Simulation summary

ScZrRuIn(110) surface (No. 99), 4.5 Å thin film / DFT (PBEsol) / work function 3.95 eV
Cu3SbSe4 (Pmn21) / DFT (r2SCAN) / lattice constant a 7.973 Å / lattice constant b 6.886 Å / lattice constant c 6.592 Å
Pd₃NiS₄ (No. 84) / DFT (r2SCAN) / volume 16.7 Å³/atom
ScInAl₂N₄ (No. 12) / DFT (r2SCAN) / lattice constant a 10.20 Å / lattice constant b 3.061 Å / lattice constant c 5.257 Å / density 5.537 g/cm³ / mean distance to the nearest neighbour 2.109 Å / β of the conventional cell 99.81 °
Hf₂Ge (No. 140), Ta at the Hf position, 1-in-16 replacement / DFT (r2SCAN) / substitution energy 0.49 eV
Ca₃Pt₃Cu (No. 63), Zn at the Cu position, 1-in-6 replacement / SevenNet-0 (machine-learned potential) / substitution energy -0.70 eV
Pd₃Au₃Cu₂(100) surface (No. 71), 9.8 Å thin film / EAM (force field) / surface energy 1.40 J/m2
cadmium pyroarsenate (No. 2) / DFT (PBEsol) / electron effective mass 0.27 m_e
Fe₃Pd₁₃ (No. 38), Pt at the Pd position (site 3 of 7), 1-in-26 replacement / DFT (PBEsol) / density of states within about 0.4 eV of the Fermi level 0.987 states/eV per atom / spin polarisation near the Fermi level -30.00 % / net spin moment of the cell 28.1 μB / largest spin moment on one atom 3.313 μB
Ni₂SeTe₂(001) surface (No. 2), 9.9 Å thin film / DFT-LDA (remark: doubtful: it includes the strain energy of another functional's geometry) / surface energy 0.19 J/m2
manganese ditelluride (No. 63), neutral C in an interstitial position, 24 atoms per supercell / HISS / net spin moment of the cell 0.236 μB / largest spin moment on one atom 4.289 μB
V₅Cr₄Zn (No. 123) / DFT (PBEsol) / elastic constant C33 318.6 GPa / elastic constant C44 7.45 GPa / Poisson's ratio (Hill average) 0.426
TaW₂Mo₂Si₁₀ (No. 139) / LDA (VWN) / density of states within about 0.4 eV of the Fermi level 0.178 states/eV per atom
VGe2 (I4/mmm), neutral B interstitial, 27-atom cell, V-rich / DFT (r2SCAN) / formation energy 1.00 eV
SnGeO4 (Pmmm), (001) surface, 9.8 Å film / MACE-MPA-0+D3(BJ) (machine-learned potential) / surface energy 1.34 J/m2
LuAlO3 (Imma) / hybrid DFT (HSE06) / calculated widest gap near the Fermi level 6.291 eV / calculated gap between filled and empty levels 6.291 eV
Bi₂OSF₂ (No. 26) / DFT (r2SCAN) / hole mass (harmonic mean over directions) 1.536 m_e
IrCo₂(001) surface (No. 12), 17.5 Å thin film / GAM / calculated band gap 0.00 eV
Ni₇Zn₃ (No. 12), Al at the Ni position (site 2 of 4), doped with 14.3% aluminum / hybrid DFT (HSE06) (remark: doubtful: the cell isn't fully relaxed) / density of states within about 0.4 eV of the Fermi level 0.309 states/eV per atom / spin polarisation near the Fermi level -11.89 % / net spin moment of the cell 2.189 μB / largest spin moment on one atom 0.917 μB
Y₅SiSe₄(100) surface (No. 87), 18.1 Å thin film / DFT (r2SCAN) / mean distance to the nearest neighbour 2.802 Å / distance between the film's outermost nuclei 17.67 Å / shortest distance between two atoms 2.716 Å
potassium niobium oxide (No. 38), Ta at the Nb position, 1-in-8 replacement / MACE-MPA-0 (machine-learned potential) / substitution energy -1.03 eV
C3NH5Br (P-1), sheet, 1 layer / r2SCAN+D3(BJ) (remark: doubtful) / electron effective mass 2.25 m_e
SrCu₂Se₂(112̄0) surface (No. 164), 4.1 Å thin film / HISS / calculated smallest direct gap 2.471 eV
TaNb₄Ge₃ (No. 140) / PET-OMAD-S (machine-learned potential) (remark: without LO-TO splitting) / highest zone-center phonon 296 cm-1
Ba₂Y₂Bi₂S (No. 139) / BEEF-vdW (remark: doubtful: it includes the strain energy of another functional's geometry) / formation energy -1.18 eV/atom
Ga8Se3S5 (P1), neutral Ga vacancy (site 3 of 8), 32-atom cell, from the pure elements / DFT-LDA (remark: doubtful: it includes the strain energy of another functional's geometry) / formation energy 2.48 eV
B₆P₅As (No. 8), neutral vacancy on the P sublattice (site 1 of 5), 24 atoms per supercell / DFT (r2SCAN) (remark: doubtful: the cell, or its vacuum, may be too small for this result) / mean outward shift of the defect site's first shell of neighbours 0.591 Å / largest shift of a host atom 0.762 Å
Pt₂AuCu₂Pd₃ (No. 12) / EAM (force field) / volume 14.2 Å³/atom
LaPbSbO6 (P312), (11-20) surface, 8.2 Å film / DFT (r2SCAN) / electron affinity 5.04 eV
ScTe₃, neutral vacancy on the Sc sublattice in a sheet, 32 atoms per supercell / hybrid DFT (HSE06) (remark: doubtful) / work function 5.11 eV
CaPdZnGa(112̄0) surface (No. 160), 4.3 Å thin film / hybrid DFT (HSE06) (remark: doubtful: it includes the strain energy of another functional's geometry) / surface energy 0.90 J/m2
ordered In₀.₅Al₀.₅Se(112̄0) surface (No. 160), 7.4 Å thin film / hybrid DFT (HSE06) / calculated band gap 1.34 eV